Simulation summary

Calculations on HfZr2VN4 (P4mm) with DFT (PBE) yield a lattice parameter a of 3.192 Å, a c-axis lattice parameter of 8.969 Å, a mass density of 8.503 g/cm3, a nearest-neighbor distance averaged over all atoms of 2.174 Å, a smallest first-neighbour distance of zirconium of 2.154 Å and a distance from zirconium to the furthest atom in its first coordination sphere of 2.385 Å. With rev-vdW-DF2, we obtain for trigonal GeBi2Sb2Se7 (P3m1) a lattice parameter a of 4.094 Å, a c-axis lattice parameter of 22.35 Å, a mass density of 6.585 g/cm3, a nearest-neighbor distance averaged over all atoms of 2.859 Å, a smallest first-neighbour distance of antimony of 2.823 Å and a distance from antimony to the furthest atom in its first coordination sphere of 3.023 Å. With DFT (PBE), we obtain for orthorhombic MnCoPd3Pt3 (Pmm2) a lattice parameter a of 3.894 Å, a b lattice parameter of 3.894 Å, a c-axis lattice parameter of 7.819 Å, a mass density of 14.26 g/cm3, a nearest-neighbor distance averaged over all atoms of 2.738 Å and a smallest first-neighbour distance of palladium of 2.733 Å. With DFT (r2SCAN), we obtain for orthorhombic Ti2NbCo9 (Cmmm) a lattice parameter a of 5.037 Å, a b lattice parameter of 15.11 Å, a c-axis lattice parameter of 3.562 Å, a mass density of 8.810 g/cm3, a nearest-neighbor distance averaged over all atoms of 2.495 Å and a smallest first-neighbour distance of niobium of 2.518 Å.